Task: estimate the rev-vdW-DF2 result for an ordered monolayer of the carboxylic acid C13H26O2 (R-COOH → RCOO* + H*, R = dodecyl, H* on a surface anion) on bare tetragonal SrTiO3(001), SrO-ended (remark: not checked against measurements; a small difference, which magnifies errors; at one density or more, includes a rearrangement of the surface).
Answer: ΔE per added molecule (3.30 → 4.95 molecules/nm², ΔE < 0 favorable) -2.4 eV

Q: What does rev-vdW-DF2 give for an ordered monolayer of the phosphonic acid C8H19O3P (R-PO(OH)2 → RPO3* + H2, R = octyl) on bare Al(111) surface (remark: not checked against measurements; a thicker slab binds a little more weakly; a small difference, which magnifies errors; at one density or more, the molecules pull a cation off the surface, and may etch it)?
A: The ΔE per added molecule (4.15 → 4.84 molecules/nm², ΔE < 0 favorable) is -8.5 eV.

Q: What does rev-vdW-DF2 give for an ordered monolayer of the carboxylic acid C13H26O2 (R-COOH → RCOO* + ½ H2, R = dodecyl) on β-Mo2N, clean (001) surface (remark: not checked against measurements; r2SCAN+rVV10's magnetism here may be an artefact; the uncoated surface has a lower, rebuilt form; a small difference, which magnifies errors)?
A: The ΔE per added molecule (3.69 → 5.54 molecules/nm², ΔE < 0 favorable) is -3.5 eV.

Task: estimate the rev-vdW-DF2 result for an ordered monolayer of the carboxylic acid C12H22O2 (R-COOH → RCOO* + ½ H2, R = undec-10-enyl) on bare Co(0001) surface (remark: not checked against measurements; a small difference, which magnifies errors).
Answer: ΔE per added molecule (3.81 → 4.76 molecules/nm², ΔE < 0 favorable) -1.9 eV and ΔE per added molecule (4.76 → 5.44 molecules/nm², ΔE < 0 favorable) -1.3 eV

Task: estimate the BEEF-vdW on rev-vdW-DF2 geometries result for an ordered monolayer of the sulfonic acid C18H38O3S (R-SO3H → RSO3* + ½ H2, R = octadecyl) on bare Pt(111) surface (remark: not checked against measurements; a small difference, which magnifies errors; at one density or more, includes a rearrangement of the surface).
Answer: ΔE per added molecule (3.75 → 4.28 molecules/nm², ΔE < 0 favorable) -0.7 eV and ΔE per added molecule (4.28 → 5.00 molecules/nm², ΔE < 0 favorable) 1.5 eV

Q: What does r2SCAN+rVV10 on rev-vdW-DF2 geometries give for an ordered monolayer of the thiol C6H5F9S (R-SH → RS* + ½ H2, R = 1H,1H,2H,2H-perfluorohexyl) on bare (110) surface of NiAl (remark: not checked against measurements; a small difference, which magnifies errors)?
A: The ΔE per added molecule (2.47 → 2.89 molecules/nm², ΔE < 0 favorable) is -2.2 eV and the ΔE per added molecule (2.89 → 3.46 molecules/nm², ΔE < 0 favorable) is -1.9 eV.

Task: estimate the optB88-vdW on rev-vdW-DF2 geometries result for an ordered monolayer of the sulfonic acid C6H6O3S (R-SO3H → RSO3* + H*, R = phenyl, H* on a surface anion) on clean monoclinic ZrO2(-111) (remark: not checked against measurements; a small difference, which magnifies errors).
Answer: ΔE per added molecule (2.25 → 4.51 molecules/nm², ΔE < 0 favorable) -1.9 eV

Task: estimate the r2SCAN+rVV10 on rev-vdW-DF2 geometries result for an ordered monolayer of the sulfonic acid C10H5F17O3S (R-SO3H → RSO3* + H*, R = 1H,1H,2H,2H-perfluorodecyl, H* on a surface anion) on bare wurtzite ZnO(10-10) (remark: not checked against measurements; a small difference, which magnifies errors).
Answer: ΔE per added molecule (1.99 → 2.39 molecules/nm², ΔE < 0 favorable) -3.6 eV and ΔE per added molecule (2.39 → 2.98 molecules/nm², ΔE < 0 favorable) -4.2 eV